First-principles data

With r²SCAN, we obtain for orthorhombic Sn$_{5}$InPt$_{3}$ (Imm2) a density ρ of 10.66 g/cm^3, a formation energy ΔE$_{cp}$ relative to the most competing phases of -5 meV/atom, a cohesion energy of 4.46 eV per atom and a density of states at the Fermi level of 0.28 per eV per atom.